Compound & System & Functional & Remark & Result \\
\hline
hydroxylated ($\bar{1}$11) surface of monoclinic ZrO$_{2}$ with 4.5 bridging OH groups per nm² & O atom (bonded to H and C, and to Zr of the surface; donating an H bond to O) of intact adsorbed hexafluoroacetylacetone (enol), θ = 0.75 nm⁻² & r2SCAN ΔSCF on r2SCAN+rVV10 geometries & its lab check passed, but had no case like this; at best metastable, as a reacted form is lower; a bond of the surface opens & binding energy E$_{b}$ of the oxygen 1s level with respect to the vacuum level of the surface without adsorbates (calibrated to one measured line) 538.10 eV; O 1s chemical shift referenced to the substrate's own O 1s line 3.44 eV; O 1s core-level shift excluding final-state screening, relative to the same line of the substrate 2.04 eV; screening component of the substrate-referenced oxygen 1s binding-energy shift 1.40 eV \\
α-cristobalite SiO2(101) with 4.9 Cl per nm² & surface O atom (bonded to 2 Si; 2.9 Å below the surface's top heavy atom; one of 8 alike) & r2SCAN ΔSCF on r2SCAN+rVV10 geometries & its lab check passed, but had no case like this & O 1s CEBE (vs. vacuum, calibrated to one measured line) 538.46 eV \\
a-Al$_{2}$O$_{3}$ functionalized with OH at 7.2 groups/nm² & surface O atom (bonded to H and Al, and to Si of the adsorbate; 0.1 Å below the adsorbate-free surface's top heavy atom) beside intact adsorbed Si2Cl6, θ = 0.90 nm⁻² & PBEsol ΔSCF on r2SCAN+rVV10 geometries & its lab check passed, but had no case like this; one small patch, and a learned potential made the glass; the surface is metastable, as it has a lower form; a bond of the surface opens & binding energy E$_{b}$ of the oxygen 1s level with respect to the vacuum level of the surface without adsorbates (calibrated to one measured line) 538.62 eV; O 1s chemical shift referenced to the substrate's own O 1s line 2.58 eV \\
hydroxylated ($\bar{1}$11) surface of monoclinic HfO$_{2}$ with 2.3 terminal and 2.3 bridging OH groups per nm² & surface O atom (bonded to Hf, and to Si of the adsorbate; accepting an H bond from O; level with the adsorbate-free surface's top heavy atom) beside the adsorbed product of the step O-H* + SiCl4 → O-SiCl3* + HCl, θ = 0.76 nm⁻² & r2SCAN ΔSCF on r2SCAN+rVV10 geometries & its lab check passed, but had no case like this; the product may have lower forms & binding energy E$_{b}$ of the oxygen 1s level with respect to the vacuum level of the surface without adsorbates (calibrated to one measured line) 535.35 eV; O 1s chemical shift referenced to the substrate's own O 1s line 0.14 eV; O 1s core-level shift excluding final-state screening, relative to the same line of the substrate -0.44 eV; screening component of the substrate-referenced oxygen 1s binding-energy shift 0.58 eV \\
Mo(110), with half a layer of O in threefold hollows (2×1) & surface O atom (bonded to 3 Mo, and to Mo of the adsorbate; 0.1 Å above the adsorbate-free surface's top heavy atom) beside reacted Mo(C6H6)2 (split into C6H6Mo (on Mo and O) and C6H6 (with no bond to the surface)), coverage 0.89 per nm² & PBEsol ΔSCF on r2SCAN+rVV10 geometries & its lab check passed, but had no case like this; other products may be lower & O 1s BE (vs. E$_{F}$, one-point calibration to experiment) 531.05 eV \\
(2×2)-O/Ru(0001) (0.25 ML, hcp hollow) & O atom (bonded to 3 Ru of the surface) of reacted O3 (split into O (on Ru) and O2 (on Ru)), θ = 0.99 nm⁻² & PBEsol ΔSCF on r2SCAN+rVV10 geometries & other products may be lower & O 1s BE (vs. E$_{F}$, one-point calibration to experiment) 530.36 eV \\
amorphous SiO$_{2}$ capacitor with W(110) electrodes and 1.8 excess O atoms per nm² & mean line of the regular O atoms 3 to 5.5 Å from the metal in the amorphous SiO2 in a stack & r2SCAN ΔSCF & one small model of the interface; the stack has a lower, rebuilt form; the oxide's binding energies are probably too high & O 1s BE (vs. E$_{F}$, calibrated to one measured line) 532.63 eV \\
amorphous InGaZnO4 with 6.9 OH per nm² & surface O atom (bonded to H and Ga, and to Si of the adsorbate; 1.1 Å below the adsorbate-free surface's top heavy atom) beside intact adsorbed SiH(NMe2)3, coverage 0.86 per nm² & r2SCAN ΔSCF on r2SCAN+rVV10 geometries & its lab check passed, but had no case like this; one small patch, and a learned potential made the glass; the surface is metastable, as it has a lower form; at best metastable, as a reacted form is lower & binding energy E$_{b}$ of the oxygen 1s level with respect to the vacuum level of the surface without adsorbates (calibrated to one measured line) 536.42 eV; O 1s chemical shift referenced to the substrate's own O 1s line 1.87 eV; O 1s core-level shift excluding final-state screening, relative to the same line of the substrate 0.63 eV; screening component of the substrate-referenced oxygen 1s binding-energy shift 1.24 eV \\
Co(0001) (clean surface) & O atom (in MoO2; bonded to Mo, and to 3 Co of the surface) of the adsorbed product of the step MoO2Cl* → MoO2* + Cl* (earlier: MoO2Cl2 dissociates at its bond to Cl), θ = 1.19 nm⁻² & PBEsol ΔSCF on r2SCAN+rVV10 geometries & its lab check passed, but had no case like this; the product may have lower forms & O 1s BE (vs. E$_{F}$, one-point calibration to experiment) 530.70 eV \\
TiN(001)/m-HfO$_{2}$(010)/TiN(001) (+3.7 O/nm²) & O atom (bonded to 3 Hf at 2.08 to 2.27 Å; 2.3 Å from the defect's centre; 4.7 Å into the monoclinic HfO2(010) from the electrode's outer plane) at an O vacancy (4.3 Å into the monoclinic HfO2(010) from the electrode's outer plane) in a stack & LAK ΔSCF on r2SCAN geometries & atoms' shifts narrowly missed their lab check; one small model of the interface; includes a wider rearrangement of the stack; the oxide's binding energies are probably too high & O 1s BE (vs. E$_{F}$, calibrated to one measured line) 530.90 eV \\